Calculated properties

clean C54-TiSi2(001), surface Ti atom (bonded to 8 Si, and to Cl of the adsorbate; 0.1 Å above the adsorbate-free surface's top heavy atom; one of 2 alike) beside reacted PCl3 (split into P (on Si and Ti) and 3 × Cl (on Ti)), coverage 0.64 per nm² | r2SCAN on r2SCAN+rVV10 geometries (remark: the thin slab distorts; the surface is metastable, as it has a lower form; other products may be lower) | Bader effective charge of titanium in the ground state 1.39 e | Bader charge on core-ionised Ti, counting the hole's positive charge 0.99 e | spread of initial-state Ti 2p3/2 binding-energy shifts over like sites (maximum minus minimum) 0.09 eV